Calculated properties

Calculations on a C atom (bonded to 3 H and C, and to Hf of the surface) of intact adsorbed AlMe2(OiPr) on surface-fluorinated (-111)-oriented monoclinic HfO2 (fluorine areal density 18.3 nm⁻²) (coverage 0.76 per nm²) with r²SCAN ΔSCF on r²SCAN+rVV10 geometries (remark: not checked against measurements; the surface is metastable, as it has a lower form; a bond of the surface opens) yield a core-level C 1s binding-energy shift (relative to C bonded to 3 H and C in gaseous AlMe2(OiPr)) of 2.03 eV, an initial-state part of the C 1s shift (relative to C bonded to 3 H and C in gaseous AlMe2(OiPr)) of 2.97 eV and a final-state (screening) part of the C 1s shift (relative to C bonded to 3 H and C in gaseous AlMe2(OiPr)) of -0.94 eV.
Calculations on a C atom (in a molecule with no bond to the surface; bonded to H, 2 C and Hf; one of 8 alike) of intact adsorbed Hf(MeCp)2Me(OMe) on amorphous SiO2 with 4.1 OH groups/nm² (coverage 0.69 per nm²) with PBEsol ΔSCF on r²SCAN+rVV10 geometries (remark: not checked against measurements; one small patch, and a learned potential made the glass; the surface is metastable, as it has a lower form) yield a core-level C 1s binding-energy shift (relative to C bonded to H, 2 C and Hf in gaseous Hf(MeCp)2Me(OMe), a mean over 8 such atoms) of 0.17 eV.
With r²SCAN ΔSCF on r²SCAN+rVV10 geometries, we obtain for a C atom (bonded to 3 H and N; one of 8 alike) of intact adsorbed Zr(NMe2)4 on 4H-SiC(0001) with a monolayer of OH (one on each top Si site) (coverage 1.02 per nm²) (remark: not checked against measurements; an idealized termination; at best metastable, as a reacted form is lower) a core-level C 1s binding-energy shift (relative to C bonded to 3 H and N in gaseous Zr(NMe2)4, a mean over 8 such atoms) of -0.61 eV, an initial-state part of the C 1s shift (relative to C bonded to 3 H and N in gaseous Zr(NMe2)4, a mean over 8 such atoms) of 0.47 eV and a final-state (screening) part of the C 1s shift (relative to C bonded to 3 H and N in gaseous Zr(NMe2)4, a mean over 8 such atoms) of -1.08 eV.
Calculations on a C atom (in a molecule with no bond to the surface; bonded to H, N and 2 C; one of 2 alike) of intact adsorbed SiH3(NiPr2) on amorphous Al2O3 with 7.2 OH groups/nm² (coverage 0.90 per nm²) with r²SCAN ΔSCF on r²SCAN+rVV10 geometries (remark: not checked against measurements; one small patch, and a learned potential made the glass; the surface is metastable, as it has a lower form) yield a core-level C 1s binding-energy shift (relative to C bonded to H, N and 2 C in gaseous SiH3(NiPr2)) of -0.45 eV, an initial-state part of the C 1s shift (relative to C bonded to H, N and 2 C in gaseous SiH3(NiPr2)) of 0.41 eV and a final-state (screening) part of the C 1s shift (relative to C bonded to H, N and 2 C in gaseous SiH3(NiPr2)) of -0.86 eV.
With r²SCAN ΔSCF on r²SCAN+rVV10 geometries, we obtain for a C atom (bonded to 3 H and N; one of 6 alike) of intact adsorbed HfCp(NMe2)3 on bare (110) face of GaAs (coverage 0.74 per nm²) (remark: not checked against measurements) a core-level C 1s binding-energy shift (relative to C bonded to 3 H and N in gaseous HfCp(NMe2)3) of -0.47 eV, an initial-state part of the C 1s shift (relative to C bonded to 3 H and N in gaseous HfCp(NMe2)3) of 1.20 eV and a final-state (screening) part of the C 1s shift (relative to C bonded to 3 H and N in gaseous HfCp(NMe2)3) of -1.67 eV.
Calculations on a C atom (in C13H17HfO; bonded to H, 2 C and Hf; one of 8 alike) of reacted Hf(MeCp)2Me(OMe) (split into C13H17ClHfO (with Cl from the slab, with no bond to the surface) and CH3 (on Si)) on dimerized Si(100) (2×1) with a monolayer of Cl, one on each dimer atom (coverage 0.42 per nm²) with r²SCAN ΔSCF on r²SCAN+rVV10 geometries (remark: not checked against measurements; other products may be lower) yield a core-level C 1s binding-energy shift (relative to C bonded to H, 2 C and Hf in gaseous Hf(MeCp)2Me(OMe), a mean over 8 such atoms) of -0.45 eV, an initial-state part of the C 1s shift (relative to C bonded to H, 2 C and Hf in gaseous Hf(MeCp)2Me(OMe), a mean over 8 such atoms) of 0.51 eV and a final-state (screening) part of the C 1s shift (relative to C bonded to H, 2 C and Hf in gaseous Hf(MeCp)2Me(OMe), a mean over 8 such atoms) of -0.96 eV.
With r²SCAN ΔSCF on r²SCAN+rVV10 geometries, we obtain for a C atom (bonded to 3 H and N; one of 8 alike) of intact adsorbed Hf(NMe2)4 on pristine Ir(111) (coverage 0.98 per nm²) (remark: not checked against measurements) a core-level C 1s binding-energy shift (relative to C bonded to 3 H and N in gaseous Hf(NMe2)4, a mean over 8 such atoms, after adding the adsorbate-free surface's work function) of -0.74 eV, an initial-state part of the C 1s shift (relative to C bonded to 3 H and N in gaseous Hf(NMe2)4, a mean over 8 such atoms, after adding the adsorbate-free surface's work function) of 1.56 eV and a final-state (screening) part of the C 1s shift (relative to C bonded to 3 H and N in gaseous Hf(NMe2)4, a mean over 8 such atoms, after adding the adsorbate-free surface's work function) of -2.30 eV.
With r²SCAN ΔSCF on HSE06 geometries, we obtain for a C atom (bonded to 1 H at 1.09 Å and 3 Si at 1.86 to 1.87 Å; bonded to the added H; 3.9 Å into the 4H-SiC from the interface at the Si face (0001) of 4H-SiC) at a Si vacancy with added 2 H (charge 0; 3.0 Å into the 4H-SiC from the interface at the Si face (0001) of 4H-SiC) in a stack of SiO2 on the polar faces of 4H-SiC (remark: atoms' shifts narrowly missed their lab check; one small model of the interface) a core-level C 1s binding-energy shift (relative to the same atom without the defect) of 0.05 eV.
With r²SCAN ΔSCF on r²SCAN+rVV10 geometries, we obtain for a C atom (in CO; bonded to O, and to 3 Pd of the surface) of reacted Mo(CO)6 (split into C5MoO5 (on Pd) and CO (on Pd)) on pristine Pd(111) (coverage 0.95 per nm²) (remark: not checked against measurements; other products may be lower) a core-level C 1s binding-energy shift (relative to C bonded to O and Mo in gaseous hexacarbonylmolybdenum, after adding the adsorbate-free surface's work function) of -2.52 eV, an initial-state part of the C 1s shift (relative to C bonded to O and Mo in gaseous hexacarbonylmolybdenum, after adding the adsorbate-free surface's work function) of 0.16 eV and a final-state (screening) part of the C 1s shift (relative to C bonded to O and Mo in gaseous hexacarbonylmolybdenum, after adding the adsorbate-free surface's work function) of -2.68 eV.
Calculations on a C atom (bonded to 2 O and C, and to W of the surface) of intact adsorbed CF3COOH on pristine W(110) (coverage 0.88 per nm²) with PBEsol ΔSCF on r²SCAN+rVV10 geometries (remark: not checked against measurements) yield a core-level C 1s binding-energy shift (relative to C bonded to 2 O and C in gaseous CF3COOH, after adding the adsorbate-free surface's work function) of -4.38 eV.
With PBEsol ΔSCF on r²SCAN+rVV10 geometries, we obtain for a C atom (bonded to 3 H and C; one of 2 alike) of intact adsorbed iPrOH on bare (10-10) face of AlN (coverage 1.08 per nm²) (remark: not checked against measurements; at best metastable, as a reacted form is lower) a core-level C 1s binding-energy shift (relative to C bonded to 3 H and C in gaseous iPrOH, a mean over 2 such atoms) of -0.18 eV.
Calculations on a C atom (in C13H17HfO; bonded to 3 H and C; 3.1 Å above the adsorbate-free surface's top heavy atom) of reacted Hf(MeCp)2Me(OMe) (split into C13H17HfO (on O) and CH3 (on Ru)) on Ru(0001)-(2×2) with 0.25 ML of O in hcp sites (coverage 0.57 per nm²) with RPBE ΔSCF on r²SCAN+rVV10 geometries (remark: not checked against measurements; other products may be lower) yield a core-level C 1s binding-energy shift (relative to C bonded to 3 H and C in gaseous Hf(MeCp)2Me(OMe), after adding the adsorbate-free surface's work function) of -0.37 eV.
With r²SCAN ΔSCF on r²SCAN+rVV10 geometries, we obtain for a C atom (bonded to 3 H and C; one of 2 alike) of intact adsorbed AlMe2(OiPr) on adsorbate-free cubic-phase TaN(100) with structural distortion (coverage 0.65 per nm²) (remark: not checked against measurements; the thin slab distorts; the surface is metastable, as it has a lower form; the slab is probably too thin, so it may be 0.4 eV off; the hole is probably overscreened in this small cell) a core-level C 1s binding-energy shift (relative to C bonded to 3 H and C in gaseous AlMe2(OiPr), after adding the adsorbate-free surface's work function) of -1.07 eV and a final-state (screening) part of the C 1s shift (relative to C bonded to 3 H and C in gaseous AlMe2(OiPr), after adding the adsorbate-free surface's work function) of -1.69 eV.
With HSE06 ΔSCF on r²SCAN+rVV10 geometries, we obtain for a C atom (bonded to H, C and 2 Co) of intact adsorbed dicobalt hexacarbonyl tert-butylacetylene on monoclinic ZrO2(-111) hydroxylated to 4.5 bridged OH groups/nm² (coverage 0.75 per nm²) (remark: not checked against measurements; at best metastable, as a reacted form is lower; less sure, as electrons probably drifted into a level that the hole pulls down) a core-level C 1s binding-energy shift (relative to C bonded to H, C and 2 Co in gaseous CCTBA) of -0.83 eV.
With r²SCAN ΔSCF on r²SCAN+rVV10 geometries, we obtain for a C atom (bonded to 3 H and N; one of 6 alike) of intact adsorbed P(NMe2)3 on bare Cu(111) (coverage 1.14 per nm²) (remark: not checked against measurements; the hole is probably overscreened in this small cell) a core-level C 1s binding-energy shift (relative to C bonded to 3 H and N in gaseous P(NMe2)3, after adding the adsorbate-free surface's work function) of -0.46 eV and a final-state (screening) part of the C 1s shift (relative to C bonded to 3 H and N in gaseous P(NMe2)3, after adding the adsorbate-free surface's work function) of -2.17 eV.
Calculations on a C atom (bonded to 2 H, C and Al; one of 2 alike) of intact adsorbed AlEt3 on bare (10-10) face of GaN (coverage 1.01 per nm²) with HSE06 ΔSCF on r²SCAN+rVV10 geometries (remark: not checked against measurements; at best metastable, as a reacted form is lower) yield a core-level C 1s binding-energy shift (relative to C bonded to 2 H, C and Al in gaseous AlEt3) of -0.85 eV.
With PBEsol ΔSCF on r²SCAN+rVV10 geometries, we obtain for a C atom (bonded to 2 H, O and C) of intact adsorbed EtOH on clean (010) surface of β-Ga2O3 (coverage 0.73 per nm²) (remark: not checked against measurements; the surface is metastable, as it has a lower form) a core-level C 1s binding-energy shift (relative to C bonded to 2 H, O and C in gaseous EtOH) of 0.21 eV.
Calculations on a C atom (in C2H5Zn; bonded to 2 H, C and Zn) of the adsorbed product of the step S-H* + ZnEt2 → S-ZnEt* + C2H6 on Ge(100)-(2×1) with every dimer capped by one SH and one H, the SH groups aligned on one side of the row (coverage 0.78 per nm²) with r²SCAN ΔSCF on r²SCAN+rVV10 geometries (remark: not checked against measurements; the product may have lower forms) yield a core-level C 1s binding-energy shift (relative to C bonded to 2 H, C and Zn in gaseous ZnEt2) of -1.05 eV, an initial-state part of the C 1s shift (relative to C bonded to 2 H, C and Zn in gaseous ZnEt2) of 0.47 eV and a final-state (screening) part of the C 1s shift (relative to C bonded to 2 H, C and Zn in gaseous ZnEt2) of -1.52 eV.
Calculations on a C atom (in a molecule with no bond to the surface; bonded to 3 H and N; one of 4 alike) of intact adsorbed Mo(NtBu)2(NMe2)2 on β-Si3N4(0001) (6.0 NH2/nm², 6.0 NH/nm²) (coverage 0.67 per nm²) with HSE06 ΔSCF on r²SCAN+rVV10 geometries (remark: not checked against measurements) yield a core-level C 1s binding-energy shift (relative to C bonded to 3 H and N in gaseous Mo(NtBu)2(NMe2)2) of -0.88 eV.
With RPBE ΔSCF on r²SCAN+rVV10 geometries, we obtain for a C atom (bonded to N and 3 C; one of 2 alike) of intact adsorbed SiH2(NHtBu)2 on pristine Mo(110) (coverage 0.65 per nm²) (remark: not checked against measurements; at best metastable, as a reacted form is lower) a core-level C 1s binding-energy shift (relative to C bonded to N and 3 C in gaseous SiH2(NHtBu)2, after adding the adsorbate-free surface's work function) of -0.42 eV.
With r²SCAN ΔSCF on r²SCAN+rVV10 geometries, we obtain for a C atom (in C2H6N; bonded to 3 H and N; one of 4 alike) of the adsorbed product of the step Hf(NMe2)3* → Hf(NMe2)2* + NMe2* (earlier: Hf(NMe2)4 dissociates at its bond to NMe2) on bare, unpassivated (101) surface of the anatase polymorph of TiO2 (coverage 0.86 per nm²) (remark: not checked against measurements; the product may have lower forms) a core-level C 1s binding-energy shift (relative to C bonded to 3 H and N in gaseous Hf(NMe2)4, a mean over 8 such atoms) of -0.36 eV, an initial-state part of the C 1s shift (relative to C bonded to 3 H and N in gaseous Hf(NMe2)4, a mean over 8 such atoms) of 0.99 eV and a final-state (screening) part of the C 1s shift (relative to C bonded to 3 H and N in gaseous Hf(NMe2)4, a mean over 8 such atoms) of -1.35 eV.
With PBEsol ΔSCF on r²SCAN+rVV10 geometries, we obtain for a C atom (in CH3In; bonded to 3 H and In) of reacted InMe3 (split into CH3In (on Ge and Si), CH3 (on Ge) and CH3 (on Si)) on clean Si0.5Ge0.5(100)-p(2×2) with buckled dimers (coverage 0.82 per nm²) (remark: not checked against measurements; one random arrangement of the alloy; other products may be lower) a core-level C 1s binding-energy shift (relative to C bonded to 3 H and In in gaseous InMe3) of -0.97 eV.
With HSE06 ΔSCF on r²SCAN+rVV10 geometries, we obtain for a C atom (in C2H5S; bonded to 2 H, C and S) of reacted EtSH (split into C2H5S (on Zn) and H2O (with OH from the slab, with no bond to the surface)) on hydroxylated hexagonal (wurtzite) ZnO(10-10) with terminal OH at 3.0, bridging OH at 3.0 and H2O at 3.0 per nm² (coverage 0.75 per nm²) (remark: not checked against measurements; other products may be lower) a core-level C 1s binding-energy shift (relative to C bonded to 2 H, C and S in gaseous EtSH) of -1.80 eV.
Calculations on a C atom (in C2H6N; bonded to 3 H and N; one of 2 alike) of the adsorbed product of the step SiMe3(NMe2) → SiMe3* + NMe2* on bare InAs(110) (coverage 0.64 per nm²) with r²SCAN ΔSCF on r²SCAN+rVV10 geometries (remark: not checked against measurements; the product may have lower forms) yield a core-level C 1s binding-energy shift (relative to C bonded to 3 H and N in gaseous SiMe3(NMe2)) of -1.65 eV, an initial-state part of the C 1s shift (relative to C bonded to 3 H and N in gaseous SiMe3(NMe2)) of -0.02 eV and a final-state (screening) part of the C 1s shift (relative to C bonded to 3 H and N in gaseous SiMe3(NMe2)) of -1.63 eV.
Calculations on a C atom (bonded to 3 H and C; one of 6 alike) of intact adsorbed W(NtBu)2(NMe2)2 on bare MgO(100) (coverage 0.57 per nm²) with PBEsol ΔSCF on r²SCAN+rVV10 geometries (remark: not checked against measurements) yield a core-level C 1s binding-energy shift (relative to C bonded to 3 H and C in gaseous W(NtBu)2(NMe2)2) of -0.67 eV.
With r²SCAN ΔSCF on r²SCAN+rVV10 geometries, we obtain for a C atom (bonded to 3 H and C; one of 3 alike) of intact adsorbed tBuOH on bare Pnma-NiSi(010) (shortest cell edge along b) (coverage 0.89 per nm²) (remark: not checked against measurements; the thin slab distorts; the surface is metastable, as it has a lower form; the hole is probably overscreened in this small cell) a core-level C 1s binding-energy shift (relative to C bonded to 3 H and C in gaseous tBuOH, after adding the adsorbate-free surface's work function) of -0.34 eV and a final-state (screening) part of the C 1s shift (relative to C bonded to 3 H and C in gaseous tBuOH, after adding the adsorbate-free surface's work function) of -1.85 eV.
Calculations on a C atom (bonded to 2 H, N and C; C-N 1.45 Å, C-C 1.53 Å) of intact adsorbed Hf(NEtMe)4 on bare (100) face of TiN (coverage 0.56 per nm²) with r²SCAN ΔSCF on r²SCAN+rVV10 geometries (remark: not checked against measurements; the hole is probably overscreened in this small cell; a charge-transfer final state, so the main line may lie higher) yield a core-level C 1s binding-energy shift (relative to C bonded to 2 H, N and C in gaseous Hf(NEtMe)4, after adding the adsorbate-free surface's work function) of -1.11 eV and a final-state (screening) part of the C 1s shift (relative to C bonded to 2 H, N and C in gaseous Hf(NEtMe)4, after adding the adsorbate-free surface's work function) of -1.25 eV.